Simulation summary

| crystal | symmetry | theory | remark | enthalpy of formation [eV/atom] |
|---|---|---|---|---|
| CdHg3ZnTe5 | Imm2 | HSE06 | - | -0.40 |
| As5P3 | P1 | HSE06+D3(BJ) | doubtful: it includes the strain energy of another functional's geometry | 0.08 |
| Sr8BiSb3O2 | Amm2 | PBEsol | - | -1.60 |
| MgPb2SSe2 | Imm2 | r2SCAN+SOC | doubtful: it includes the strain energy of another functional's geometry | -0.83 |
| LaPt2PdSi2 | P-3m1 | r²SCAN | - | -1.02 |
| AuGeP2 | I-42d | PET-OMat-S (machine-learned potential) | - | -0.02 |
| Ca4Cu6AlInSn8 | I-42m | r²SCAN | - | -0.33 |
| Zr4WZn3 | P4/mmm | HSE06 | doubtful: it includes the strain energy of another functional's geometry | -0.18 |
| MnCo6P4 | P-6m2 | WC | doubtful: it includes the strain energy of another functional's geometry | -0.62 |
| Zr4Sn4Fe2CoNi | P4 | PET-OMat-S (machine-learned potential) | - | -0.39 |
| KAcSeTe | R3m | PBEsol | - | -1.61 |
| Al5P2As3 | Imm2 | r2SCAN+D3(BJ) | doubtful: it includes the strain energy of another functional's geometry | -0.65 |